Computed values

Q: What does r²SCAN give for a Cd-on-Ti substitution ($\mathrm{Cd_{Ti}}$) in titanium monosilicide (TiSi) (#62) (remark: not checked against measurements)?
A: The solution energy (against bulk Cd and bulk Ti) is 3.99 eV.

Q: What does r2SCAN+rVV10 give for the reaction Cd* + F* + C2H6(g) → Cd(C2H5)* + HF(g) at a top Cd atom (originally bonded to 7 F) on CdF$_{2}$(111) (A = 1.50 nm² per surface cell) (remark: not checked against measurements; a state may be metastable)?
A: The reaction energy of the ligand's uptake is 2.18 eV.

Q: What does RPBE//r2SCAN+rVV10 give for the reaction Te(C2H5)2(g) → TeC2H5* + C2H5* (dissociative adsorption; TeC2H5 goes to the In atom and C2H5 to the As atom) at two bonded surface atoms (bare In and bare As) on clean (110)-oriented InAs surface (lateral cell area of 1.57 nm²) (remark: r2SCAN+rVV10 missed its lab check on barriers)?
A: The activation barrier (from the adsorbed state) is 1.56 eV, the transition-state energy (relative to the separated reactants) is 1.36 eV and the reverse barrier is 1.67 eV.

Q: What does harmonic transition-state theory on r2SCAN+rVV10//rev-vdW-DF2 give for the reaction Ru(chd)(CO)3* → Ru(cyclo[CH2CHCHCHCHCH])(CO)3* + H* on Al-terminated RuAl(100) precovered with 22.3 Ru per nm² (1.61 nm² cell, chd: 1,3-cyclohexadiene) (remark: the same calculation in rev-vdW-DF2 missed its lab check on clean surfaces' barriers; may include the slab's own magnetism; the program warned about an electronic state; the layer rearranges into a higher form than its reference, and a lower one may exist; the search may have missed a lower arrangement of the layer; may be too fast, as any rise to the separated fragments isn't counted; further bonds break past the saddle)?
A: The log10 of the reaction probability per collision from the gas (300 °C) is 0.0.

Q: What does r²SCAN give for an In atom (neighbours O at 2.13, 2.15, 2.16 and 2.17 Å; H at 1.86 Å; nearest metal In at 3.30 Å; 1.86 Å from the defect) at an O vacancy holding one H (charge -1; as H on metal; the missing O was bonded to 4 In; nearest metals In at 2.0 Å, In at 2.4 Å, Zn at 2.6 Å, In at 2.8 Å and In at 2.8 Å) in amorphous multicomponent oxide with In, Ga and Zn cations in a mole ratio of 10:1:1 (remark: such values missed their lab check, which had only other elements; a learned potential made the glass; it may ionize in a larger cell; metals trap two of the electrons, and in HSE06 such forms are almost never as stable as charge +1; includes a lasting rearrangement of the glass)?
A: The quadrupole coupling C_Q of ¹¹⁵In is 269 MHz and the field-gradient asymmetry η is 0.34.

Task: estimate the HSE06-D3(BJ)//r2SCAN+rVV10 with a ωB97M-V cluster correction result for the etch step (*O)2SiF(OH) + HF(g) + H2O(g) → (*O)2SiF2 + H2O(g) + H2O(g) (HF replacing OH, with H2O as the proton's relay) on geminal-silanol-terminated α-quartz SiO$_{2}$(0001) (9.7 OH nm⁻²) (1.44 nm² slab model) (remark: not checked against measurements).
Answer: co-adsorption energy of both molecules before reaction (negative if bound) -0.97 eV, reaction energy (from the separated reactants to the separated products) 0.11 eV, reaction energy (from the separated reactants to the adsorbed products, before desorption) -0.95 eV and desorption energy of both gaseous products 1.06 eV

Task: estimate the r2SCAN+rVV10 result for the band of the up-and-down vibration of H bonded to three Ru (one mode per cell) at the reacting site after the step Et* → CH2=CH2* + H* (earlier: Et is adsorbed alone) on bare Ru(0001) surface (A$_{cell}$ = 1.0 nm²) (remark: such values missed their lab check in r2SCAN+rVV10; the product may have lower forms).
Answer: harmonic wavenumber 1118 cm-1 and harmonic wavenumber with D in place of H 792 cm-1

Q: What does r2SCAN + transition-state theory with a kT/h prefactor give for a Si dangling bond (backed by three Si, a centre of the Pb family) near the interface of SiO2 on Si(001) (0.9 Å into the Si from interface 1, total charge -1, reaction: Si-H + H in a bond of the channel → bare Si + H2) (remark: one path at one site in one model; the bonds that change differ from those named; the same calculation in HSE06 missed its lab check)?
A: The log10 of the zero-point-corrected reverse rate per second (at 125 °C) is 7.0 and the log10 of the zero-point-corrected reverse rate per second (at 400 °C) is 9.7.

Q: What does GGA-PBEsol give for the band of the bend of OH bonded to three La (mixed with the bend of OH bonded to two La; the 2nd highest in wavenumber of 4 such; one mode per cell) at the reacting site before the step O-H* + HfCl4 → O-HfCl3* + HCl on hexagonal La$_{2}$O$_{3}$(0001) hydroxylated to 10.0 OH groups per nm² (A$_{cell}$ = 1.2 nm²) (remark: not checked against measurements; one of several forms of this termination)?
A: The infrared intensity (per cell, field normal to the surface) is 0.2 km/mol.

Q: What does r²SCAN give for a C-on-O substitution ($\mathrm{C_{O}}$) in monoclinic zirconium dioxide (oxygen site having 4 zirconium neighbours, mean distance 2.21 Å, excess of spin-up over spin-down worth 1 μB at charge -1 and 0 μB at charge -2) (remark: one charge is never the lowest (negative U); such barriers missed their lab check, and real ones can be far lower)?
A: The classical capture barrier from the configuration-coordinate curves (electron capture at charge -1) is 0.42 eV and the Marcus capture barrier (electron capture at charge -1) is 0.41 eV.

Q: What does r²SCAN give for an O atom (neighbours Zn at 1.87 Å (which has 2 O), Zn at 1.89 Å (4 O), Zn at 1.89 Å (4 O); 5.05 Å from the defect) at an O vacancy holding one H (charge 0; as H on metal; the missing O was bonded to 2 Ga and 1 Zn; nearest metals Ga at 1.7 Å, Zn at 2.0 Å, Ga at 2.9 Å, Zn at 3.0 Å and Zn at 3.3 Å) in amorphous Ga-Zn oxide (Ga:Zn = 1:5) (remark: a learned potential made the glass; it may ionize in a larger cell; this form is never the stable one in HSE06)?
A: The net s spin on the atom (in its PAW sphere) is 0.006 electrons and the net p spin on the atom (in its PAW sphere) is 0.026 electrons.

Q: What does rev-vdW-DF2 give for Mo(CH3C(O)CC(CH3)O)(acac) adsorbed on Mo(110) precovered with 11.4 O per nm² (1.75 nm² cell, acac: acetylacetonate) (remark: this method missed its lab check on clean surfaces; the layer rearranges into a higher form than its reference, and a lower one may exist; an adsorbed state may be short-lived; the layer has a lower arrangement that the search missed)?
A: The formation energy (against Mo(s), CH4(g), H2O(g) and H2(g)) is 9.56 eV and the change in adsorption energy from the clean surface (positive if weaker) is 4.06 eV.

Q: What does r2SCAN on HSE06 geometries give for an Al–Al defect pair ($\mathrm{Al_{C}}$–$\mathrm{Al_{C}}$) in carbon (C) (#227) (q = +1, S = 1/2, approximate Cs symmetry)?
A: The net spin on all the Al atoms is 0.05 electrons and the net spin on all the C atoms is 0.95 electrons.

Q: What does scalar-relativistic r2SCAN give for an isolated neutral Tc–Re atom pair (lowest state identified, spin-unrestricted SCF)?
A: The net number of unpaired spins (1.1 Å apart) is 2, the net number of unpaired spins (1.2 Å apart) is 2, the net number of unpaired spins (1.3 Å apart) is 2, the net number of unpaired spins (1.4 Å apart) is 2, the net number of unpaired spins (1.5 Å apart) is 2 and the net number of unpaired spins (1.6 Å apart) is 2.

Q: What does r2SCAN-D4/SMD//B3LYP-D4 give for aqueous-phase rupture of the Si–Ge linkage in Si(GeH$_{3}$)$_{2}$(OH)-GeH$_{3}$, a cluster mimicking SiGe, by OH⁻ in the presence of N(CH$_{3}$)$_{4}$⁺ (associative mechanism, 3 additional explicit waters, preformed etchant complex at 1 mol/L) (remark: this method missed its lab check)?
A: The Gibbs energy of the reactant complex relative to the separated reactants (25 °C) is -23.8 kJ/mol, the Gibbs energy of the first transition state relative to the separated reactants (Si-O forms, 25 °C) is 32.7 kJ/mol, the Gibbs energy of the first intermediate relative to the separated reactants (adduct, 25 °C) is 2.0 kJ/mol, the Gibbs energy of the second intermediate relative to the separated reactants (with the bond broken and a new group on the center, 25 °C) is -24.6 kJ/mol, the Gibbs energy of the third transition state relative to the separated reactants (H transfer, 25 °C) is -21.3 kJ/mol and the Gibbs energy of the product complex relative to the separated reactants (25 °C) is -86.7 kJ/mol.

Task: estimate the rev-vdW-DF2 on r2SCAN+rVV10 geometries result for the reaction Zn-O + H2 → Zn-H + H-O of one molecule with one Zn-O bond in vitreous InGaZnO$_{4}$ (at one 1.99 Å bond picked for a low product, with the attacked Zn bonded to 4 O, and the leaving O to 1 Ga, 1 Zn and 1 In at angles of 100° and 116° to the bond) (remark: not checked against measurements; a learned potential made the glass; other bonds change too; the search is unsure in glasses with a metal; includes a lasting rearrangement of the glass).
Answer: energy of the molecule beside the bond before it reacts (relative to the free gas and the empty glass) 0.89 eV

Q: What does r²SCAN give for polar orthorhombic (Pca21) HfO2 with N on 3.12% of the anion sites and compensating vacancies on 1.56% of the O sites ((001) film at -2% biaxial strain, Hf32O61N2 cell, uniform polarization reversal with the polar and spacer layers swapping roles) (remark: the same calculation in r2SCAN+rVV10 missed its lab check; real films switch at far lower fields)?
A: The intrinsic coercive field from the path's steepest slope (forward) is 16.9 MV/cm and the intrinsic coercive field from the path's steepest slope (backward) is 12.5 MV/cm.

Q: What does optB86b-vdW give for a bilayer of GaSe-type GaInSe2 (Se-In-Ga-Se from the bottom) on GaSe-type GaInSe2 (Se-Ga-In-Se from the bottom) in AbbA AbbA stacking (stacking listed bottom to top, anions in uppercase) (remark: not checked against measurements; sensitive to the choice of valence shells)?
A: The energy relative to AbbA BccB stacking is 77.16 meV per unit cell and the interlayer spacing between the facing atomic planes is 3.741 Å.

Q: What does r2SCAN+rVV10 give for the etch step (*N)SiF3 + H2O(g) → *NH + SiF3(OH)(g) (H2O breaking the last Si-N back bond; once the site has reacted with 2 HF) on amorphous Si3N4 with 4.3 NH2 and 4.3 NH per nm² (at the Si that starts bonded to F at 1.58, F at 1.58, F at 1.58 and N at 1.67 Å, whose 1.67 Å bond breaks, 1.16 nm² cell) (remark: its edge-sharing tetrahedra may be unusually reactive; one patch of a glass that a learned potential made; one site of one small amorphous model; the surface is metastable, as it has a lower form)?
A: The length of the new N-H bond in the product is 1.01 Å.

Task: estimate the ωB97M-V/SMD//B3LYP-D4 result for the wet chemical oxidation of the Si-Si bond of Si(SiH$_{3}$)(OH)$_{2}$-SiH$_{3}$ (Si cluster model) with aqueous H$_{2}$O$_{2}$ (4 additional explicit water molecules, 1 M etchant, stepwise oxidation) (remark: this method missed its lab check).
Answer: Gibbs energy barrier at 25 °C (largest rise from the reactants or any minimum reached first) 89.3 kJ/mol, log10 of the Eyring rate per bond in s⁻¹ (25 °C, 1 mol/L of etchant) -2.9 and log10 of the second-order Eyring rate constant per bond in L mol⁻¹ s⁻¹ (25 °C, dilute limit) -2.9

Q: What does DD-PBE0 on HSE06 geometries give for a Ti–C defect pair ($\mathrm{Ti_{Al}}$–$\mathrm{C_{N}}$) in aluminum nitride (AlN) (charge -1, spin 1/2, about Cs symmetry, nucleus: Al with 4 N at 1.85 to 1.91 Å, 3.14 Å from the atom with the most spin, mean of 2 alike) (remark: the isotropic part lacks core polarization)?
A: The isotropic ²⁷Al hyperfine coupling a is 9.76 MHz and the axial ²⁷Al hyperfine coupling b (A∥ = a + 2b) is 1.06 MHz.

Q: What does PBEsol on HSE06 geometries give for Al on Zr's site next to W on Hf's site in HfZrO4 (Pc) (polar orthorhombic phase, Hf and Zr in alternate (001) planes, charge +2, spin 1/2, about C1 symmetry)?
A: The net spin on all the Al atoms is -0.01 electrons, the net spin on all the Hf atoms is -0.01 electrons, the net spin on all the O atoms is 1.02 electrons, the net spin on all the W atoms is 0.00 electrons and the net spin on all the Zr atoms is 0.00 electrons.

Task: estimate the r²SCAN result for an In atom (with a share of the trapped electrons; neighbours O at 2.16, 2.22 and 2.25 Å; H at 2.29 Å; nearest metal Zn at 2.95 Å; 1.82 Å from the defect) at an O vacancy holding one H (charge -1; as H on metal; the missing O was bonded to 3 In and 1 Zn; nearest metals In at 1.8 Å, In at 2.2 Å, Zn at 2.2 Å, In at 2.3 Å and Zn at 3.7 Å) in amorphous multicomponent oxide with In, Ga and Zn cations in a mole ratio of 2:1:2 (remark: not checked against measurements; a learned potential made the glass; it may ionize in a larger cell; metals trap two of the electrons, and in HSE06 such forms are almost never as stable as charge +1; without the cell's charged background, about 0.2 eV higher per unit of positive charge; with the core hole its sign may differ).
Answer: initial-state In 1s binding-energy shift (relative to its element's mean in the defect-free film) 0.29 eV and initial-state In 1s binding-energy shift (relative to the same atom without the defect) 0.07 eV

Task: estimate the HSE result for interstitial O near the interface of monoclinic HfO2(001) on amorphous SiO2 (0.1 Å into the amorphous SiO2 from interface 2, bonded to 2 Si at charge 0, bonded to 2 Si at charge -2) (remark: one site in one model; includes a wider rearrangement of the stack; the defect moves or rebonds away from this site; its depth differs with its charge; this method missed its lab check).
Answer: effective correlation energy U (charge -1) -2.04 eV

Q: What does GGA-PBEsol give for layered hexagonal AlN co-doped with 16.7 cat% Ca and 16.7 cat% Hf, held flat (wz (0001) in-plane lattice, ε$_{∥}$ = +2%, 1 SQS, Al$_{32}$Ca$_{8}$Hf$_{8}$N$_{48}$) (remark: not checked against measurements)?
A: The energy relative to the wurtzite film is 161.6 meV per formula unit.

Q: What does rev-vdW-DF2//r2SCAN+rVV10 give for the etch step CCl4(g) → CCl3 (on 1 Ag) + Cl (on 3 Ag) (CCl4 breaking its C-Cl bond) on bare Ag(111) surface (A = 1.15 nm² per surface cell) (remark: not checked against measurements)?
A: The activation barrier (from the adsorbed state) is 0.21 eV, the transition-state energy (relative to the separated reactants) is -0.16 eV, the reverse barrier is 1.15 eV and the overall barrier (largest rise from any state to a later one) is 0.21 eV.

Task: estimate the PBE0-D3(BJ)//ωB97X-D3(BJ) result for the gas-phase ion-pair formation e⁻ + Al(OH)(Me-amd)2 → Al(Me-amd)2⁺ + OH⁻ + e⁻ (Me-amd: N,N'-dimethylacetamidinato) (remark: not checked against measurements).
Answer: thermochemical threshold energy at 0 K 7.51 eV

Q: What does PBEsol on HSE06 geometries give for a F–Mg defect pair ($\mathrm{F_{i}}$–$\mathrm{Mg_{In}}$) in cubic indium(III) oxide (charge -1, spin 1/2, on the In site with 6 O at a mean 2.18 Å, about C1 symmetry, nucleus: Mg with 6 O at 2.01 to 2.20 Å, part of the defect, 2.01 Å from the atom with the most spin) (remark: a lower, rearranged state exists; the isotropic part lacks core polarization)?
A: The isotropic ²⁵Mg hyperfine coupling a is 3.14 MHz and the axial ²⁵Mg hyperfine coupling b (A∥ = a + 2b) is -0.29 MHz.

Task: estimate the r2SCAN+rVV10 result for a surface Cu atom (bonded to 8 Cu, and to Al of the adsorbate; level with the adsorbate-free surface's top heavy atom; one of 3 alike) beside the adsorbed product of the step AlMe* → Al* + Me* (earlier: AlMe3 monomer dissociates at its bond to Me, then the fragment gives Me to the face) on pristine Cu(111) (at a coverage of 1.14/nm²) (remark: the product may have lower forms).
Answer: shortest bond length Cu-Cu 2.47 Å, longest bond length Cu-Cu 2.54 Å and bond length Cu-Al (to the adsorbate) 2.53 Å

Task: estimate the RPBE//rev-vdW-DF2 result for SiH$_{4}$ adsorbed on Co-precovered (5.4 nm⁻²) Si-terminated CoSi$_{2}$(111) (lateral cell area: 1.12 nm²) (remark: the same calculation in rev-vdW-DF2 missed its lab check on clean surfaces; an adsorbed state may be short-lived; it may split as it lands).
Answer: adsorption energy (negative if bound) -1.14 eV

Task: estimate the rev-vdW-DF2 result for CH3CHCHNCH3 adsorbed on Al/Cu-terminated θ-CuAl2(101).
Answer: shortest bond from adsorbate N to surface Al 1.91 Å, shortest bond from adsorbate N to surface Cu 2.13 Å, longest C-C bond length within the adsorbate 1.49 Å and longest C-N bond length within the adsorbate 1.48 Å

Task: estimate the PBEsol on r2SCAN geometries result for an extra Sb atom in amorphous SiBCN with 8% H (mean over cells' lowest sites) (remark: not checked against measurements; the glass is a bond-switching model; the guest binds to a flaw of the glass in some cells; charge or spin leaves the guest in some cells; an electronic state is unsure).
Answer: transition level above valence band (0/-1) 1.46 eV